Calculated properties

Compound	Symmetry	System	Functional	ħω_min of the three Cl normal modes (frozen host) [meV]	Cl vibrational energy ħω (middle of three modes, frozen host lattice) [meV]	Highest of the three localised-mode energies of chlorine (frozen host) [meV]
molybdenum disilicide (MoSi2)	I4/mmm	Cl at an interstitial site (Cl_i), most stable site, Cl next to 2 Mo and 6 Si	DFT (r2SCAN)	30	46	63